First-principles data

With r2SCAN + T-matrix and Boltzmann transport, we obtain for interstitial Fe in 4H-SiC (space group P63mc) (4H polytype, charge +2, no free-carrier scattering, 1e20 defects/cm³, 300 K, relaxation-time approximation) (remark: this method missed its lab check on dopants that give free carriers; the defect's scattering is probably a little low) an upper cutoff frequency for 50% of the cumulative phonon thermal conductivity of 3.1 THz and a MFP at the 50% point of the phonon thermal conductivity accumulation function of 1100 nm.

Calculations on a carbon-on-arsenic substitution (C(As)) in zinc-blende boron monoarsenide (charge -1, no free-carrier scattering, 1e20 defects/cm³, 300 K, relaxation-time approximation) with r2SCAN + T-matrix and Boltzmann transport (remark: this method missed its lab check on dopants that give free carriers) yield an upper cutoff frequency for 50% of the cumulative phonon thermal conductivity of 3.6 THz and a MFP at the 50% point of the phonon thermal conductivity accumulation function of 360 nm.